First-principles data

| Formula | Symmetry | Method | Electronic contribution to the dielectric constant from r2SCAN |
|---|---|---|---|
| CuGaSe4Sn | I-4, tetragonal | r²SCAN | 9.03 |